Q: What does HLE16 give for ordered Hg₀.₅Zn₀.₅Se (Pna2₁)?
A: The CBM effective mass is 0.12 m₀.

Task: estimate the DFT (PBEsol) result for ordered LiGaSe₁.₅S₀.₅ (C2).
Answer: CBM effective mass 0.25 m₀

Task: estimate the r2SCAN meta-GGA result for a 2D form of MnC₂O₆ (R3̄) (2 ML) (remark: doubtful).
Answer: CBM effective mass 4.57 m₀

Task: estimate the TASK result for Ge₃C₅ (Cm) (remark: doubtful).
Answer: CBM effective mass 0.41 m₀

Task: estimate the r2SCAN+D4 result for a 2D form of LiCN₄H₂O (P1̄) (number of layers: 1) (remark: doubtful).
Answer: CBM effective mass 5.12 m₀

Task: estimate the HSE06 hybrid DFT result for Hf₂Ni₂GaBi (I4̄2d).
Answer: CBM effective mass 0.39 m₀

Q: What does LDA+U give for CeTi₂O₆ (P3̄1m)?
A: The CBM effective mass is 3.62 m₀.

Task: estimate the r2SCAN meta-GGA result for Pb₃P₂Se₆ (P3̄).
Answer: CBM effective mass 0.39 m₀

Task: estimate the HSE06 hybrid DFT result for CaMgSi₂P₄ (I4̄) (remark: doubtful).
Answer: CBM effective mass 0.29 m₀

Q: What does TASK give for half-Heusler TaCoSn?
A: The CBM effective mass is 1.15 m₀.

Q: What does HSE06 hybrid DFT give for MgSn₅Te₆ (C2/m)?
A: The CBM effective mass is 0.21 m₀.

Task: estimate the mBJ result for KFeGaH₆ (C2).
Answer: CBM effective mass 1.68 m₀

Task: estimate the r2SCAN+D4 result for a 2D form of Mg₂Al₂Se₃Te₂ (P3̄m1) (2 ML).
Answer: CBM effective mass 0.27 m₀

Task: estimate the DFT (PBEsol) result for Ga₃SiCPN₂ (Pm).
Answer: CBM effective mass 0.25 m₀

Q: What does HSE06 hybrid DFT give for Mg3ZnC4N8 (C2)?
A: The CBM effective mass is 0.74 m₀.

Q: What does PBEsol+D3 give for ordered K₀.₅Na₀.₅Sr₀.₅Ca₀.₅Br₃ (R3)?
A: The CBM effective mass is 0.35 m₀.

Task: estimate the r2SCAN meta-GGA result for Rb₂LiTiCl₆ (P3̄m1) (remark: doubtful).
Answer: CBM effective mass 4.44 m₀

Q: What does r2SCAN meta-GGA give for SnCd3Se4 (I-42m) (remark: doubtful)?
A: The CBM effective mass is 0.81 m₀.

Q: What does r2SCAN meta-GGA give for Li₅CuO₄ (C2/m)?
A: The CBM effective mass is 1.18 m₀.

Task: estimate the optB88-vdW result for BaLaNO (Pca2₁).
Answer: CBM effective mass 0.40 m₀

Task: estimate the r2SCAN+D3(BJ) result for a 2D form of ordered ScOCl₀.₅Br₀.₅ (Pmm2) (number of layers: 1).
Answer: CBM effective mass 1.18 m₀

Q: What does r2SCAN+D3(BJ)-ATM+SOC give for YClBr₂ (C2/m) (remark: doubtful)?
A: The CBM effective mass is 1.36 m₀.

Q: What does DFT (PBEsol) give for Ga₂InP₂As (Pmm2)?
A: The CBM effective mass is 0.06 m₀.

Q: What does r2SCAN meta-GGA give for Co₄AsP₃S₄ (Cm) (remark: doubtful: the gap is so narrow that the bands may be inverted)?
A: The CBM effective mass is 0.73 m₀.

Task: estimate the r2SCAN meta-GGA result for ordered In₀.₂Al₀.₂Ga₀.₆Sb (Cm).
Answer: CBM effective mass 0.03 m₀

Q: What does MS0 give for CsRbMnI₆ (F4̄3m)?
A: The CBM effective mass is 0.44 m₀.

Task: estimate the HISS result for a 2D form of Sn₂ZrF₈ (C2/m) (2 ML).
Answer: CBM effective mass 2.01 m₀

Q: What does r2SCAN+D3(BJ) give for TaO₂I (Cmcm)?
A: The CBM effective mass is 0.48 m₀.

Task: estimate the r2SCAN meta-GGA result for ordered In₀.₄Al₀.₆P₀.₂As₀.₈ (Cm).
Answer: CBM effective mass 0.11 m₀

Q: What does DFT (PBEsol) give for YGaSc₄Al₄N₁₀ (C2)?
A: The CBM effective mass is 0.43 m₀.

Q: What does r2SCAN meta-GGA give for CsRbCd2P2 (P-3m1)?
A: The CBM effective mass is 0.08 m₀.

Task: estimate the OFR2 result for Mg₃SnSTe₃ (Cm).
Answer: CBM effective mass 0.29 m₀